Simulation summary

r²SCAN predicts that monoclinic UCsO₃Br in P2₁/m ([010] axis strained uniaxially by +2%) has a static relative permittivity of 10.0.
r2SCAN+D3(BJ)-ATM gives triclinic C₁₂H₄F₄Cl₂Se₂ in P1̄ a static relative permittivity of 3.5.
PBEsol predicts that spinel Mg₂GeO₄ has a static relative permittivity of 8.4.
Experiment gives CdS (P63mc) a static permittivity of 9.4 (low frequency). PBEsol predicts that zinc-blende CdS in F-43m (remark: doubtful) has a static relative permittivity of 9.9.
PBEsol gives orthorhombic Al₂GaPAs₂ in Imm2 a static relative permittivity of 12.2.
PBEsol gives HgBeS2 in R3m (remark: doubtful) a static relative permittivity of 14.2.
PBEsol predicts that monoclinic InSiGe₂C₃N in Pm has a static relative permittivity of 11.6.
PBEsol predicts that tetragonal TlHBr₂ in I4/mcm has a static relative permittivity of 19.6.